Simulation summary

## V_O in a-Ga-Zn-O (Ga:Zn = 5:1)
HISS + transition-state theory with r2SCAN prefactors results
remark: a learned potential made the glass; not checked against measurements
SD over samples of the activation energy for defect diffusion (charge +2, 100–400 °C): 0.25 eV

## F/Ge(001)-(2×1), reaction H2(g) + F* → H* + HF(g) (exchange with a surface group; the two bonds swap partners) at a surface Ge atom, 2.56 nm² surface cell
transition-state theory on rev-vdW-DF2//r2SCAN+rVV10 results
remark: not checked against measurements
log10 of the rate in s⁻¹ per unoccupied site for gas-phase reactant at 1 Torr crossing the barrier at 300 °C: -7.9
log10 of the rate in s⁻¹ per unoccupied site for gas-phase reactant at 1 Torr crossing the barrier at 400 °C: -6.1
log10 of the rate in s⁻¹ per unoccupied site for gas-phase reactant at 1 Torr crossing the barrier at 500 °C: -4.8

## near-interfacial nitrogen vacancy in the Al2SiO5/GaN(0001) system, 4.1 Å into GaN from interface 1, Ga-face GaN (0001) / Al2SiO5, 4-fold Ga coordination
r2SCAN results
remark: one site in one model; one charge is only metastable; the same calculation in HSE06 missed its lab check
thermodynamic charge-state transition energy (+3/+2) from the valence band top of GaN: -0.13 eV
thermodynamic charge-state transition energy (+3/+1) from the valence band top of GaN: -0.13 eV
thermodynamic charge-state transition energy (+2/+1) from the valence band top of GaN: -0.14 eV
thermodynamic charge-state transition energy (0/-1) from the valence band top of GaN: 2.48 eV

## thermal ALD of TiSi2 from TiI4 with successive SiHCl3 and H2 doses, on the (021) face (a < c < b) of C49-TiSi2 terminated by Si, doses: 10 Pa for 2 s then 100 Pa for 10 s then 100 Pa for 10 s, with 5 s purges
a mean-field microkinetic model on r2SCAN+rVV10//rev-vdW-DF2 (worse than guessing on published processes) results
remark: this model missed its lab check; some by-products' volatility is assumed; saturation is unsure, as dense layers rebuild the surface; no growth of TiSi2, with solid TiCl3 favoured; that may be false, as this functional puts deposition too far uphill
net Si GPC at 200 °C: 0.00 atoms/nm²
net Ti GPC at 200 °C: 0.00 atoms/nm²

## layered hexagonal AlN co-doped with 25 cat% Zn and 25 cat% Sn, held flat, fully relaxed Al24Zn12Sn12N48 supercell, one special quasi-random structure
r2SCAN+rVV10 results
remark: not checked against measurements
cell length a: 3.413 Å
c: 4.511 Å

## zincblende Al0.67Sc0.33N containing substitutional Ti (8.33 at.%, cation basis) and C (8.33 at.%, anion basis), fully relaxed Al28Sc16Ti4C4N44 supercell, one special quasi-random structure
r2SCAN+rVV10 results
average effective coordination number of N: 3.8
mean bond length of nitrogen atoms: 1.960 Å
average effective coordination number of C: 3.9
mean bond length of carbon atoms: 2.002 Å

## initially bare 4H-SiC(11-20), after adsorbing 14.9 HCl per nm², removal of one surface atom as SiCl3(g), 1.07 nm² cell
RPBE//r2SCAN+rVV10 results
remark: not checked against measurements; a rebuilt layer, which a real surface needn't reach; an upper bound
E_rem, lowest value among the sites found, any ligands sourced from the surface: 1.69 eV

## gas-phase abstraction by OH from the nickel complex Ni(tmeda)Cl2, yielding Ni(CH3N(CH2)CH2CH2N(CH3)CH3)Cl2 and H2O, tmeda: tetramethylethylenediamine
PBE0-D3(BJ)//ωB97X-D3(BJ) (ωB97X-V for some structures) results
remark: the same calculation in ωB97M-V missed its lab check on activation energies; spin-contaminated
enthalpy barrier at 298 K with respect to the free reactants on the doublet potential energy surface: 12.7 kJ/mol

## wurtzite aluminium nitride, Sc–vacancy complex (Sc_Al–V_Al), total spin moment of 2 μB in the +1 charge state and 3 μB in the 0 charge state, with a metastable structure in the 0 charge state
HSE06 results
remark: the spin is unsure; may be a broken-symmetry spin state; the pair isn't bound at some charges
mass-weighted structural difference ΔQ = (Σ m_i ΔR_i²)^½ between charge states +1 and 0: 1.26 amu^½ Å
largest atomic displacement between the +1 and 0 charge states: 0.15 Å

## InGaZnO4 (indium gallium zinc oxide) [P2/m], O–O complex (O_i–O_i), cation-ordered structure, total magnetic moment 1 μB for q = -1 and 0 μB for q = -2
HISS results
remark: one charge is never the lowest (negative U); the pair isn't bound at some charges; such values missed their lab check
Franck-Condon photoionization energy for electron release from charge -2: 2.84 eV
vertical emission energy for radiative capture of a hole by the defect in charge state -2: 1.20 eV
vertical hole photoionization energy of the defect in charge state -1: 4.04 eV

## rhombohedral dibismuth triselenide [R-3m], Cr interstitial defect
r2SCAN+rVV10 with HSE06 band edges results
remark: a lower state may be missing; spin-orbit coupling matters here, and is left out; less sure for a partly filled d or f shell; this method missed its lab check
transition level ε(3+/2+) measured from the VBM: 0.38 eV
transition level ε(3+/2+) measured down from the CBM: 0.42 eV
transition level ε(2+/+) measured from the VBM: 0.76 eV
transition level ε(2+/+) measured down from the CBM: 0.05 eV

## β-Si3N4(0001) surface terminated with 6.0 NH2 and 6.0 NH per nm², band of the antisymmetric N-H stretch of NH2 bonded to Hf (the lower in wavenumber of 2 such; one mode per cell) at the reacting site before the step N-HfCl(NH2)2* + NH3 → N-Hf(NH2)3* + HCl (earlier: HfCl4 binds at N-H and loses Cl as HCl, then NH3 replaces the grafted group's Cl with NH2, releasing HCl (twice)), cell area 1.5 nm²
PBEsol results
remark: such values missed their lab check in r2SCAN+rVV10
harmonic frequency: 3424 cm-1